Calculations on a surface Zn atom (bonded to 3 O, and to O of the adsorbate; 1.3 Å below the adsorbate-free surface's top heavy atom) beside intact adsorbed hexafluoroacetylacetone (enol) on hydroxylated w-ZnO(0001) with a bridging OH coverage of 5.6 nm⁻² (at a coverage of 0.92/nm²) with HSE06 ΔSCF on r2SCAN+rVV10 geometries (remark: its lab check passed, but had no case like this; the slab has an unscreened polarization field; the slab's own field lowers the top's lines by roughly 0.2 eV against the substrate's; its calibration, in a metal, may not carry over; a bond of the surface opens) yield a binding energy Eb of the zinc 2p3/2 level with respect to the vacuum level of the surface without adsorbates (calibrated to one measured line) of 1024.09 eV.